DFT results

Crystal & Symmetry & Case & Theory & Remark & Result \\
\hline
cleavage by F⁻ in water of the Si–N bond of a corner Si(OH)-NH unit in the silicon nitride cage cluster Si$_4$(NH)$_6$ with its remaining corners capped by H & - & plus 3 explicit H2O, etchant conc. 1 M, proceeding associatively & PBE0-D3(BJ)/SMD//B3LYP-D4 & this method missed its lab check & ΔG(INT) vs. separated reactants (adduct, 25 °C) 33.4 kJ mol⁻¹; Gibbs free energy ΔG at 25 °C of the second transition state, involving cleavage of the Si–N bond and 2 hydrogen transfers, referenced to infinitely separated reactants 47.7 kJ mol⁻¹ \\
clean GaAs (110) facet & - & reaction Ga(CH3)3(g) → Ga(CH3)2* + CH3* (dissociative adsorption; Ga(CH3)2 goes to the Sb atom and CH3 to the Ga atom) at two bonded surface atoms (bare Ga and bare Sb), cell cross-section 1.35 nm² parallel to the surface & r²SCAN+rVV10 & - & transition-state Bader charge of the reacting Sb atom -0.54 e; transition-state Bader charge of the reacting C atom -0.48 e \\
LaCl3(10-10) & - & reaction La* + 3 Cl* + 2 THF(g) → La vacancy + LaCl3(THF)2(g) at a top La atom (originally bonded to 8 Cl), 1.96 nm² cell & rev-vdW-DF2//r²SCAN+rVV10 & not checked against measurements & total reaction energy per atom removed 2.24 eV \\
polar orthorhombic (Pca21) HfO2 with Er on 6.25% of the cation sites and compensating vacancies on 1.56% of the O sites & - & (111) film at +2% biaxial strain, one quasi-random Hf30Er2O63 cell, uniform polarization reversal through the tetragonal structure & r²SCAN+rVV10 & the tetragonal structure is distorted; 4f levels left out & V‡ per cation site 33.95 Å³; calculated E$_g$ (at the transition state) 4.27 eV \\
monoclinic ZrO2 & P21/c & Cl on O's site next to N on O's site, charge +3, spin 1/2, on the O site with 3 Zr at a mean 2.09 Å and the O site with 3 Zr at a mean 2.09 Å, about C1 symmetry, nucleus: O with 3 Zr at 2.09 to 2.19 Å, 2.68 Å from the atom with the most spin & r²SCAN on HSE06 geometries & - & ¹⁷O nuclear quadrupole coupling e²Qq/h 0.60 MHz; Voronoi atomic spin population ρ 0.025 electrons \\
Ta$_2$AlC & P6$_3$/mmc & nitrogen at an interstitial site, energetically preferred site, N with 3 Al and 2 Ta neighbors, referenced to N$_2$ gas & PBEsol on rescaled r²SCAN geometries & not checked against measurements & solution energy E$_{sol}$ excluding zero-point energy -1.57 eV; heat of solution with the ZPE correction calculated in r2SCAN -1.53 eV \\
α-quartz SiO2 & P3221 & B on Si's site next to interstitial Cu, net spin 1 μB at charge +1 and 0 μB at charge 0 & r2SCAN meta-GGA & such values missed their lab check & reorganisation energy λ for q = +1, starting at the q = 0 equilibrium geometry 1.04 eV; S (q = +1, from the q = 0 geometry) 38; accepting-mode phonon energy ħΩ for charge state +1, along the +1/0 configuration coordinate 20 meV; reorganisation energy λ for q = 0, starting at the q = +1 equilibrium geometry 1.20 eV; S (q = 0, from the q = +1 geometry) 46; accepting-mode phonon energy ħΩ for charge state 0, along the +1/0 configuration coordinate 20 meV \\
amorphous In-Ga-Zn-O (In:Ga:Zn = 1:3:6) & - & O atom (of a hydroxyl; neighbours Zn at 1.97 Å (which has 4 O), Zn at 2.10 Å (3 O), Zn at 2.12 Å (4 O); H at 0.973 Å; 0.97 Å from the defect) at interstitial H (charge -1; as a hydroxyl; nearest metals Zn at 2.6 Å, Zn at 2.7 Å, Zn at 2.9 Å, Ga at 3.0 Å and In at 3.2 Å) & LAK ΔSCF on r²SCAN geometries & a learned potential made the glass; it may ionize in a larger cell; metals trap two of the electrons, and in HSE06 such forms are almost never as stable as charge +1; without the cell's charged background, about 0.2 eV higher per unit of positive charge & ΔE$_B$(O 1s) with respect to the pristine-film O average 0.72 eV \\